Simulation summary

| Formula | Symmetry | Case | Functional | Heat of solution of fluorine on the nitrogen sublattice [eV] | Solution energy of F on the N site at saturation [eV] | Volume change per F atom substituting for N [Å^3] |
|---|---|---|---|---|---|---|
| Hf2AlN MAX phase | P63/mmc | dilute F solute | r2SCAN | -1.66 | 3.31 | 1.8 |
| MgTa2N3 | P63/mcm | fluorine dissolved at low concentration | r2SCAN | -1.61 | 4.14 | 4.0 |